the reaction AlH(acac)* → Al(acac)* + H* on Al/Co-terminated CoAl(110), acac: acetylacetonate by harmonic transition-state theory on optB88-vdW//rev-vdW-DF2 (remark: the same calculation in rev-vdW-DF2 missed its lab check on barriers) -> log10 of the backward rate constant in s⁻¹ (300 °C, per site at unit coverages) 12.3